{"compound": "Pd8Ca3Sb", "space_group": "No. 160", "method": "r²SCAN", "volume per atom [Å3/atom]": 18.8}